subsurface interstitial O under the stepped Ir(211) surface, the most weakly bound atom of an adsorbed layer of 15.1 O atoms/nm² (11 per cell), with the others left on the surface, most stable site 2.15 to 4.3 Å deep by rev-vdW-DF2 (remark: this method missed its lab check on pure metals) -> ΔE relative to on-surface O 2.07 eV
hexagonal MoSi₂(10-11), Si termination, with O in a subsurface interstitial site, the most weakly bound atom of an adsorbed layer of 9.8 O atoms/nm² (7 per cell), with the others left on the surface, most stable site up to 2.15 Å deep by RPBE on rescaled rev-vdW-DF2 geometries (remark: the same calculation in rev-vdW-DF2 missed its lab check on pure metals; the layer reconstructs the surface, and other reconstructions may be lower; a whole plane shifted sideways, so it may depend on the slab's size; metastable, as a structure with a displaced host atom lies lower) -> ΔE relative to on-surface O 1.12 eV